RhCu<sub>3</sub>N (Pm-3m, #221) was studied in LDA (remark: doubtful: it includes the strain energy of another functional's geometry), where its energy of formation equals 0.26 eV per atom.
A sheet of GaSe (two layers, parallel, Se over a hollow) was studied in r²SCAN, where its ionization potential equals 5.72 eV.
A two-dimensional crystal of ordered In<sub>0.5</sub>Ga<sub>0.5</sub>O (bilayer, one layer rotated by 180°, O at the hollow site) was studied in HSE03 (remark: doubtful: differences from other cells or methods may come from unequal k-meshes, smearings or other settings), where its calculated band gap equals 0.50 eV.
Within rev-vdW-DF2, a two-dimensional crystal of B<sub>2</sub>CTe (parallel bilayer, B-on-Te stacking) (remark: doubtful) is found to have a work function of 3.19 eV.
Within GGA-PBEsol, NbTaY<sub>2</sub>O<sub>8</sub> (P-4m2, #115) (2/2 SL) (remark: doubtful: it includes the strain energy of another functional's geometry) is found to have an energy of formation of -3.21 eV per atom.
Within GGA-PBE, TiHfGe<sub>2</sub>Si<sub>2</sub> (P2, #3) (2/2 SL) is found to have a density of states within about 0.4 eV of the Fermi level of 0.344 states/eV per atom.
Within GGA-PBEsol, Cr4CN3 (Cmmm) (remark: not the ground state) is found to have a density of 6.554 g/cm³, a mean distance to the nearest neighbour of 2.004 Å, a lattice constant a of 5.734 Å, a lattice constant b of 8.093 Å, a lattice constant c of 2.861 Å and a mean distance from Cr to its 6 nearest neighbours of 2.025 Å.
Within PBE+D3(BJ), a two-dimensional crystal of GaTe is found to have an electron affinity of 3.79 eV.
Within SCAN, A15 IrNb<sub>3</sub> is found to have a density of states within about 0.4 eV of the Fermi level of 0.641 states/eV per atom.
Within MACE-MPA-0 (machine-learned potential), Hg<sub>2</sub>Mn<sub>6</sub>CN (P4/mmm, #123) is found to have an elastic constant C44 of 86.38 GPa, a highest zone-centre vibration of the computed cell of 561.3 cm⁻¹, a Poisson's ratio (Hill average) of 0.244, a longitudinal speed of sound in a polycrystal of 4.725 km/s, a transverse speed of sound in a polycrystal of 2.750 km/s and an elastic Debye temperature of 387.6 K.
Within PBE+D3(BJ), a two-dimensional crystal of CdCl<sub>2</sub> (parallel-stacked bilayer, Cl on top of Cl) is found to have a binding energy of the two layers of 0.121 J/m².
Within SevenNet-l3i5 (machine-learned potential), GaBNAs (P3m1, #156) is found to have an elastic constant C44 of 34.74 GPa and a highest zone-centre vibration of the computed cell of 743.6 cm⁻¹.